Calculated properties

(331)-oriented cubic dirubidium sulfide surface, terminated by Rb over S, from the bulk band edges; r2SCAN+rVV10; conduction band minimum below the vacuum level: 1.20 eV
(100)-oriented orthorhombic Ti5Si2P2 surface (space group Cmce, No. 64), terminated by P over 2 Ti; r²SCAN; isotropic surface stress f (tensile positive): 2.4 N/m
Bi2S6O21 (space group P-1), self-trapped hole; r2SCAN+rVV10; polaron self-trapping energy: 1.32 eV; energy level above the valence band maximum: 2.86 eV; energy cost of the lattice distortion: 1.54 eV
ZrO2 (space group P42/nmc), Ni on Zr's site, in the growth that favours it most; r2SCAN with HSE06 band edges (remark: further charges may be stable); charge-state -3 formation energy (E_F at the VB maximum): 11.65 eV; charge-state -4 formation energy (E_F at the VB maximum): 16.85 eV
SnB4S7 (space group Pmn21), (100) surface, ending in BS2 over S, from the bulk band edges; r²SCAN; ionisation energy: 5.90 eV
FeNi8 (space group I4/mmm), dilute Bi solute; r²SCAN (remark: it replaces Fe; with a chemical potential of -0.54 eV for the replaced atom); heat of solution ΔH_sol from the pure element: 1.91 eV
chalcopyrite BeSiN2 (space group I-42d), (110) surface, ending in BeSiN2 over BeSiN2, from the bulk band edges; HSE; ionisation energy: 7.67 eV
(001)-oriented tetragonal Mg5Zn surface (space group P4/mmm, No. 123), terminated by Mg over Mg, Mg and Zn; r²SCAN; electron work function: 3.68 eV